Calculated properties

* TmRh4B4 (P4_2/nmc, #137): r2SCAN L* 77, redness (a*) 3, b* value -1, CIE 1976 a,b chroma 3
* RbTe2O6 (Fd-3m, #227): r2SCAN L* 32, redness (a*) 52, b* value 22, CIE 1976 a,b chroma 56
* monoclinic Ta6S: r2SCAN L* 79, redness (a*) 0.00, b* value 2, CIE 1976 a,b chroma 2
* Sr3Pd2Zn2P4 (P-3m1, #164): r2SCAN L* 63, redness (a*) 1, b* value 1, CIE 1976 a,b chroma 2
* NiPt2Te4 (C2/m, #12): r2SCAN L* 81, redness (a*) 2, b* value 9, CIE 1976 a,b chroma 9
* MnPd2As (Fm-3m, #225): r2SCAN L* 75, redness (a*) -3, b* value 1, CIE 1976 a,b chroma 3
* Ca2Au2Sn3 (C2/m, #12): r2SCAN L* 82, redness (a*) 0.00, b* value 2, CIE 1976 a,b chroma 2
* rocksalt NbC (Fm-3m, #225): r2SCAN L* 71, redness (a*) 1, b* value 10, CIE 1976 a,b chroma 10
* SmPdSn (Pnma, #62): r2SCAN L* 71, redness (a*) 2, b* value 3, CIE 1976 a,b chroma 4
* La2Pd2SbP (P-6m2, #187): r2SCAN L* 73, redness (a*) 1, b* value 7, CIE 1976 a,b chroma 7
* CaNiIn (Pnma, #62): r2SCAN L* 77, redness (a*) 1, b* value 3, CIE 1976 a,b chroma 3
* Ac2Ga2S (R-3m, #166): r²SCAN+rVV10 L* 73, redness (a*) 0.00, b* value 6, CIE 1976 a,b chroma 6
* Sr4Zn2In (R-3m, #166): r2SCAN L* 82, redness (a*) 0.00, b* value 4, CIE 1976 a,b chroma 4
* LaNiPdGe2 (P4/nmm): r2SCAN L* 75, redness (a*) -3, b* value 10, CIE 1976 a,b chroma 10
* SrPtZn2Al (Imm2): r2SCAN L* 88, redness (a*) -1, b* value 6, CIE 1976 a,b chroma 6
* Sr2IrPtZn6 (Fm-3m, #225): r2SCAN L* 65, redness (a*) 0.00, b* value -6, CIE 1976 a,b chroma 6
* MgTi2Co3 (P4/mmm, #123): r2SCAN L* 77, redness (a*) 0.00, b* value -1, CIE 1976 a,b chroma 1
* HfTaCAs (P-3m1, #164): r2SCAN L* 75, redness (a*) 2, b* value 8, CIE 1976 a,b chroma 8
* CaIn2Bi3 (C2/c, #15): r²SCAN+rVV10 L* 88, redness (a*) 0.00, b* value 2, CIE 1976 a,b chroma 2
* CaNi2Zn9 (I41/amd): r2SCAN L* 83, redness (a*) 2, b* value 0.00, CIE 1976 a,b chroma 2
* Y2Ru5SnB2 (P4/mbm, #127): r2SCAN L* 69, redness (a*) 5, b* value -3, CIE 1976 a,b chroma 6
* Nb2InC MAX phase (P63/mmc): r2SCAN L* 74, redness (a*) 2, b* value -5, CIE 1976 a,b chroma 6
* Ba2Mg3Ag (R-3m, #166): r2SCAN L* 87, redness (a*) -2, b* value 12, CIE 1976 a,b chroma 12
* Sc3AgC (Imma): r2SCAN L* 74, redness (a*) -3, b* value 2, CIE 1976 a,b chroma 4